According to GGA-PBE, the neutral germanium vacancy (V$_{Ge}$) in Ge1 Si2 Sn1 (#160) (28-atom cell) has an average DOS within approximately ±0.4 eV of the Fermi level of 0.218 states/eV per atom.
According to r²SCAN, costibite cobalt antimony sulfide (#31) has an average DOS within approximately ±0.4 eV of the Fermi level of 0.146 states/eV per atom.
According to PBE+D3(BJ), a neutral hydrogen interstitial defect (H$_{i}$) in Ba1 Cd2 Sb2 (#164) (30-atom cell) has an average DOS within approximately ±0.4 eV of the Fermi level of 0.122 states/eV per atom.
At the r2SCAN+D3(BJ) level, S1 Se1 Sn2 Te2 (#156) shows an average DOS within approximately ±0.4 eV of the Fermi level of 0.277 states/eV per atom.
According to LAK, Co1 Ni1 Si4 (#166) has an average DOS within approximately ±0.4 eV of the Fermi level of 0.168 states/eV per atom.
According to GGA-PBE, a substitutional sodium impurity at the calcium site (Na$_{Ca}$) (next to 1 Ca, 12 Mg and 3 Sr) in Ca3 Mg8 Sr1 (#156) (1 in 9) has an average DOS within approximately ±0.4 eV of the Fermi level of 0.680 states/eV per atom.
According to GGA-PBE, a substitutional tungsten impurity at the zirconium site (W$_{Zr}$) in N2 Ti1 Zr1 (#156) (1 in 9) has an average DOS within approximately ±0.4 eV of the Fermi level of 0.334 states/eV per atom.
According to GGA-PBE, Al4 Cu1 Pt1 (#97) has an average DOS within approximately ±0.4 eV of the Fermi level of 0.364 states/eV per atom.